DFT results

Within r2SCAN molecular dynamics, the recoil ejection of Ge from the surface of p(2×2)-reconstructed clean Ge(100) with buckled dimers (kick along the outward normal to the Ge atom, which has 4 Ge-Ge bonds to the surface and lies 1.62 Å below the highest atom, 1.28 nm² cell at 0 K) (remark: this method missed its lab check on differences between elements' cohesive energies; it probably has to squeeze past another atom; from the kinematics of one elastic head-on hit from behind, so not a sputtering threshold) is found to have a lowest helium ion kinetic energy that can impart the threshold recoil of 44.6 eV, a lowest neon ion kinetic energy that can impart the threshold recoil of 13.0 eV, a lowest argon ion kinetic energy that can impart the threshold recoil of 9.64 eV, a lowest krypton ion kinetic energy that can impart the threshold recoil of 8.87 eV, a lowest xenon ion kinetic energy that can impart the threshold recoil of 9.62 eV and an electron energy at which the maximum energy transfer T_max equals the threshold recoil energy of 237 keV. Within HSE06, a Sb-on-N substitution in wurtzite gallium nitride (charge +1, spin 1/2, about C1 symmetry) is found to have a spin population summed over all Ga atoms of 0.18 electrons, a spin population summed over all N atoms of 0.43 electrons and a spin population summed over all Sb atoms of 0.39 electrons. the (021) scandium monosilicide surface (Cmcm) (outer planes as cut: Si/Sc/Sc/Si at depths of 0.0/1.1/1.3/2.4 Å, axes: 4.0 × 9.9 × 3.7 Å) was studied in optB88-vdW//rev-vdW-DF2 (remark: not checked against measurements), where its E_vac − EF equals 4.57 eV. Within RPBE//rev-vdW-DF2, the reaction C2H6* → 2 CH3* on N-terminated ε-TaN(10-11) (remark: not checked against measurements) is found to have a reaction energy with each species adsorbed separately of -0.69 eV. the bimolecular gas-phase exchange WOCl4 + Zn(C2H5)2 → WO(C2H5)Cl3 + Zn(C2H5)Cl was studied in ωB97M-V//ωB97X-D3(BJ) (ωB97X-V for some structures) (remark: not checked against measurements), where its 298 K activation enthalpy for the singlet channel measured from the separated-reactant asymptote equals -23.8 kJ/mol. Within LC-ωPBE-D3(BJ)/SMD//B3LYP-D4 with no outer waters, the aqueous conversion of [Zr(H3SiO4)(OH)(H2O)6]²⁺ (dodecahedral, singlet, ligand bound by 1 O, protonated at O ×3) to [Zr(H3SiO4)(OH)(H2O)5]²⁺ (pentagonal bipyramidal, singlet, ligand bound by 1 O, protonated at O ×3) (balanced by liquid water; ligand, in any protonation state: silicate) (remark: not checked against measurements) is found to have a Gibbs energy change under standard-state conditions at 25 °C of -8.2 kJ/mol. A C-on-Si substitution neighboring a Ge-on-Si substitution in low quartz (silica) (charge +1, spin 1/2, about C1 symmetry, nucleus: Si with 4 O at 1.61 Å, 4.12 Å from the atom with the most spin) was studied in HSE06, where its local spin population from Voronoi analysis equals 0.000 electrons. Within HSE06 + one-dimensional multiphonon theory, a vacancy on the O sublattice neighboring a H interstitial defect in β-gallium oxide (C2/m) (on the O site with 3 Ga neighbours at a mean 1.91 Å, net spin 0 μB at charge +3 and 1 μB at charge +2, in a metastable form at charge +3) (remark: it has rearranged away from the named sites; one charge is never the lowest (negative U); the pair isn't bound at some charges; one vibration describes it poorly; from an extrapolated curve; near or past the s-wave limit, so it only shows fast capture; such values missed their lab check badly, and real capture can be far faster) is found to have a direct nonradiative multiphonon electron capture cross section at room temperature, initial charge state +3 of 1.5e-11 cm², a direct nonradiative multiphonon electron capture cross section at T = 150 K, initial charge state +3 of 3.3e-11 cm², a direct nonradiative multiphonon electron capture cross section at T = 450 K, initial charge state +3 of 8.5e-12 cm², a nonradiative electron capture coefficient at room temperature, direct multiphonon emission, for a center initially in charge state +3 of 0.00033 cm³/s and an Ea of the electron capture cross section around 300 K, defect initially in charge state +3 of -0.03 eV.